Computed values

Pd-on-Pd(100) growth (strain +2%, substrate temperature 390 K, deposition rate 0.3 ML/s); PBE barriers and bonds in kinetic Monte Carlo; log10 island density (cm^-2) 13.04; bare seed fraction at 1 ML 12.4 %